Simulation summary

Calculations on a Ga atom (neighbours O at 1.84, 1.85, 1.88 and 1.89 Å; nearest metal Zn at 2.98 Å; 3.36 Å from the defect) at interstitial H (charge +1; as a hydroxyl; nearest metals Zn at 2.3 Å, In at 2.7 Å, In at 2.7 Å, In at 2.8 Å and Zn at 3.0 Å) in amorphous InGaZnO4 cooled from the melt at 3 K/ps with DFT-r2SCAN (remark: such values missed their lab check; a learned potential made the glass) yield a ⁷¹Ga quadrupolar coupling constant C_Q of -19.1 MHz and a quadrupolar asymmetry parameter ηQ of 0.50.